Simulation summary

optB86b-vdW run on A15 Cr3Rh finished: density of states within about 0.4 eV of the Fermi level = 1.471 states/eV per atom
r2SCAN meta-GGA run on trigonal Ca2PbBr6 (P-31m, No. 162) finished: volume = 34.2 Å³/atom
HISS run on VWSn (I4/mmm), (110) surface, 8.9 Å film (remark: doubtful) finished: work function = 4.77 eV
PET-MAD-S 1.6 (machine-learned potential) run on Hg6Zn3Cd3Se4Te8 (C2) finished: formation energy = -0.44 eV/atom
HSE06 hybrid DFT run on monoclinic Mo3S2SeTe3 (Cm, No. 8), vanadium incorporated on the Mo sublattice (next to 1 S, 2 Se and 3 Te), on 1 of 15 sublattice sites (remark: doubtful: it includes the strain energy of another functional's geometry) finished: substitution energy = 0.15 eV
r2SCAN meta-GGA run on In6AlP6Sb (R3m), neutral P vacancy (site 1 of 6), 42-atom cell, from the pure elements (remark: doubtful) finished: formation energy = 2.71 eV
r2SCAN meta-GGA run on tetragonal Ti5Ru4Rh (P4/mmm, No. 123) finished: density of states within about 0.2 eV of the Fermi level = 0.394 states/eV per atom
r²SCAN+SOC run on tetragonal HfAlC2 (P4/mmm, No. 123), neutral Hf vacancy defect, 32-atom supercell, referenced to the pure elements finished: formation energy = 8.63 eV
r2SCAN meta-GGA run on triclinic Rb2CuTaSe4 (P-1, No. 2) finished: lattice constant a = 5.759 Å, lattice constant b = 7.612 Å, lattice constant c = 12.76 Å
DFT (PBEsol) run on PbZn3S4 (P-43m), Li substituting for Zn, 1 in 12 finished: substitution energy = -1.05 eV
r2SCAN meta-GGA run on VSnO4 (I41md), (110) surface, 13.9 Å film finished: surface energy = 1.05 J/m2
r2SCAN meta-GGA run on tetragonal Sc3Ir2Ni (P4/mmm, No. 123) finished: formation energy = -0.93 eV/atom